First-principles data

Compound & Space group & Theory & Calculated onset above band gap [eV] & Onset of direct absorption at 10 per μm [eV] & Direct absorption at 589 nm [per μm] & Efficiency of an ideal solar cell 0.5 μm thick by direct absorption [%] \\
\hline
SrYAuTe₃ & P2₁/m & r²SCAN+rVV10 shifted to the HSE06 gap & 0.19 & 2.47 & 3.9 & 21.1 \\